First-principles data

Calculations on Ta_Zr point defect in suspended monolayer 1T-ZrSe2 with dielectric-dependent range-separated hybrid r2SCAN (remark: a charge is only barely stable) yield a stable defect charge q (EF = midgap) of 1 e, an upper limit of the stable charge-state range of 1 e and a minimum stable defect charge q_min of -2 e.
Calculations on (benzene)(1,3-cyclohexadiene)ruthenium adsorbed on a full inhibitor layer of acetic acid (bound by AcOH + OH* → C2H3O2* + H2O; 3.4 per nm²) on a-SiO2 with a surface OH coverage of 4.1 per nm² (surface cell area 1.45 nm²) with transition-state theory on optB88-vdW//r2SCAN+rVV10 (remark: not checked against measurements; one patch of a glass that a learned potential made; the slab has a lower form; with estimated vibrations) yield an Arrhenius activation energy of molecular desorption at 250 °C of 0.85 eV, a log10 of the molecular desorption rate constant in s⁻¹ at 150 °C of 7.8, a log10 of the molecular desorption rate constant in s⁻¹ at 250 °C of 9.7 and a log10 of the molecular desorption rate constant in s⁻¹ at 350 °C of 11.0.